Calculated properties

Compound & Space group & Functional & Signed inversion gap at the r2SCAN level (positive if normal, negative if inverted) [eV] \\
\hline
GeAs2Te4 & R-3m & r²SCAN with spin-orbit coupling & 0.23 \\